Computed values

Within r²SCAN+D3(BJ), a silver substitutional on zinc (site 3 of 6) in MgZn6O7 in Cm (1 in 18) is found to have a net magnetic moment of the simulation cell (spin only) of 1 Bohr magnetons and a largest on-site spin moment of 0.273 Bohr magnetons.
Si3C2Ge (100) in Pmn21 (9.3 Å film) was studied in LDA, where its CBM depth below vacuum equals 4.8 eV.
SrZnO2 in R-3m was studied in vdW-DF-cx (remark: without LO-TO splitting), where its top zone-centre optical mode equals 748 1/cm.
Rb2TeCl6 (101) in I4/m (5.9 Å film) was studied in HSE, where its computed direct band gap equals 3.880 eV.
Within r²SCAN, a neutral vacancy on the hafnium sublattice (13-fold site) in Hf4O in R-3 (30-atom cell) is found to have an average outward movement of the atoms coordinating the defect site of 0.137 Å and a maximum atomic displacement in the host lattice of 0.162 Å.
Within r²SCAN+rVV10, a sheet of MgPt3O8 in R-3m (2 layers) is found to have a work function of 7.6 eV.
Lu2GeSiO7 in Cm was studied in RS-DDH, where its computed width of the largest electronic gap close to EF equals 7.452 eV and its computed energy gap between occupied and unoccupied states equals 7.452 eV.
KRuPb2O6 (010) in P21/c (9.4 Å film) was studied in r²SCAN, where its net magnetization equals 0.2 μB/atom.
Ca2Rh6B (111) in Fm-3m (14.0 Å film) was studied in BEEF-vdW (remark: doubtful: it includes the strain energy of another functional's geometry), where its E_surf equals 1.5 J/m².
Within GGA-PBEsol, HfCuGe2 (101) in P4/nmm (10.4 Å film) is found to have a work function of 4.9 eV.
Within LDA, AgAl5 in P-3m1 is found to have a density of states N(E) averaged over approximately EF ± 0.2 eV of 0.393 states/eV per atom.
Within PET-OMat-S (machine-learned potential), an yttrium substitutional on barium in Ba4Ca5 in I4/mmm (1 in 12) is found to have an energy of substitution of 0.7 eV.
Within LDA, a neutral Al vacancy (site 4 of 4) in Rh2Ni5Al7 in P2/m (28-atom cell, from the pure elements) (remark: doubtful: it includes the strain energy of another functional's geometry) is found to have a formation enthalpy of 2.9 eV.
A zirconium substitutional on lanthanum in La3Ru2 in R-3c (1 in 18) was studied in SCAN+rVV10, where its density of states N(E) averaged over approximately EF ± 0.4 eV equals 0.538 states/eV per atom.
ThTa2O7 in C2/m was studied in HSE, where its computed width of the largest electronic gap close to EF equals 4.272 eV and its computed energy gap between occupied and unoccupied states equals 4.272 eV.
Within LDA, a neutral aluminum antisite on the silver site in AgCu4Al3 in Pmma (32-atom cell, from the pure elements) (remark: doubtful: it includes the strain energy of another functional's geometry) is found to have a formation enthalpy of -0.2 eV.
Within LDA, a tantalum substitutional on calcium in Ca2Pd3Ga in R-3m (25% Ta) is found to have a density of states N(E) averaged over approximately EF ± 0.4 eV of 0.674 states/eV per atom.
Within GGA-PBEsol, LaBiO2Te (100) in I4mm (8.1 Å film) is found to have a CBM depth below vacuum of 2.6 eV.
Within HSE, a neutral H vacancy in KHClI in Pm (32-atom cell) is found to have an average outward movement of the atoms coordinating the defect site of -0.461 Å and a maximum atomic displacement in the host lattice of 0.540 Å.
The (001) surface of Ta10W in C2/m (12.3 Å film) was studied in r²SCAN+D3(BJ)-ATM, where its work function equals 3.9 eV.
Within PET-OMat-S (machine-learned potential), TaWMo2P4 in P3m1 (remark: without LO-TO splitting) is found to have a top zone-centre optical mode of 447 1/cm.
Within PET-OMat-S (machine-learned potential), MgPt2In in I4/mmm is found to have an elastic tensor component C44 of 67.90 GPa, an isotropic Poisson ratio (VRH) of 0.330, a longitudinal sound velocity vl (polycrystalline) of 3.966 km/s, an aggregate shear-wave velocity VS of 1.999 km/s and a θD^el of 259.7 K.
Within optB88-vdW, Ni2CuIn (100) in I4/mmm (7.7 Å film) is found to have a work function of 4.4 eV.
Sr2CuP2O8 (001) in C2/m (12.6 Å film) was studied in r²SCAN+D3(BJ)-ATM (remark: not the ground state), where its CBM depth below vacuum equals 4.5 eV.